DFT results

formula, symmetry, case, theory, result
BaPtZnIn, "R3m, rhombohedral", +0.75% uniaxial strain along [0001], r2SCAN+SOC, "density of states within about 0.2 eV of the Fermi energy 0.421 states/eV per atom; average vF 5.162 10⁵ m/s; strain-induced change in total energy 0.235 meV per atom; σ (uniaxial, tension positive) 0.437 GPa"
Zr6CdGa, "Pm-3, cubic", -, rSCAN, density of states within about 0.2 eV of the Fermi energy 0.540 states/eV per atom